Calculated properties

monoclinic TaMoGe2Si2 in C2/m, monoclinic, (100) surface, 16.3 Å thick film / PBEsol / vacuum work function 4.24 eV